formula & space group & method & VRH shear modulus G [GPa] & Hill Young's modulus E_H [GPa] & single-crystal elastic constant C11 [GPa] & single-crystal elastic constant C12 [GPa] & single-crystal elastic constant C13 [GPa] & single-crystal elastic constant C33 [GPa] \\
\hline
YRhAu2 & I-4m2 & PET-MAD-S 1.6 (machine-learned potential) & 45.24 & 121.5 & 167.6 & 123.9 & 100.4 & 178.5 \\